Calculated properties

Crystal	Symmetry	Case	Method	Remark	Result
Cd4 S2 Te3 Zn1	Cm, monoclinic	-	r²SCAN	-	average volume per atom 30 Å³ per atom
Sn4Cd4S4TeSe3	Fmm2	-	GGA-PBEsol	-	formation energy from the elements -0.4 eV/atom
CaPdO3	Cmcm	neutral Pd-on-Ca antisite, 30-atom cell, from the pure elements	WC	doubtful: it includes the strain energy of another functional's geometry	E_form 7.0 eV
Ba2MgAsSb	Cmc21	-	r²SCAN	-	m_h* (harmonic average over directions) 0.374 m_0
Pb4 Se5 Sr2 Te1	C2/m, monoclinic	-	MACE-MPA-0 (machine-learned potential)	-	transverse elastic wave velocity in the polycrystal 1.852 km/s; Debye temperature Θ_D from the average sound velocity 193.9 K
La3 N4 Y1	Pm-3m, cubic	-	r²SCAN	-	volumetric mass density 6.569 g/cm3; average distance from each atom to its closest neighbor 2.608 Å; lattice constant a 5.217 Å; average bond length from La to its 6 closest atoms 2.608 Å; average bond length from Y to its 6 closest atoms 2.608 Å
Ge3 Mg4 Sn1 Sr2	C222, orthorhombic	-	r²SCAN	doubtful	near-Fermi-level density of states (DOS, window half-width ≈ 0.4 eV) 0.178 states/eV per atom
Ge1 O8 Sn1 Zn4	C2/m, monoclinic	neutral oxygen vacancy (next to 1 Ge and 3 Zn), 28-atom cell, chemical potentials of the pure elements	MACE-MPA-0 (machine-learned potential)	-	E_form 4.1 eV